Computed values

Calculations on the reactant complex of the gas-phase ligand exchange ZrF4 + SiH3N(CH3)2 → Zr(N(CH3)2)F3 + SiH3F (singlet) with ωB97X-D3(BJ) yield a distance between the Si and F atoms that become bonded in the reaction of 2.97 Å and a Mayer bond order of the new Si–F bond made by the reaction of 0.02.

With ωB97X-D3(BJ), we obtain for the product adduct in the gas-phase ligand-exchange reaction of NbF<sub>5</sub> with Si<sub>2</sub>H<sub>6</sub> to give NbHF<sub>4</sub> and SiH<sub>3</sub>SiH<sub>2</sub>F (spin multiplicity 1) a distance between the Si and F atoms that become bonded in the reaction of 1.66 Å and a Mayer bond order of the new Si–F bond made by the reaction of 0.84.

With B3LYP-D4/C-PCM, we obtain for the second intermediate in the aqueous cleavage of the Si-F bond of Si(OH)F2-F by water (3 further explicit waters, in pure water, associative path; at this point: adduct) a Si–F(leaving group) distance of 1.704 Å.

With B3LYP-D4/C-PCM, we obtain for the intermediate in the aqueous cleavage of the Si-F bond of Si(OH)3-F by H3PO4 (3 further explicit waters, etchant at 1 mol/L, associative path; at this point: adduct) a Si–F(leaving group) distance of 1.719 Å.

Calculations on gaseous SiF(OEt)⁻ (doublet, anion of: ethoxofluorosilicon) with ωB97X-D3(BJ) (remark: the ion is at best metastable) yield a distance between Si and F of 1.702 Å, a distance between Si and O of 1.725 Å and an angle subtended at Si by F and O of 99 deg.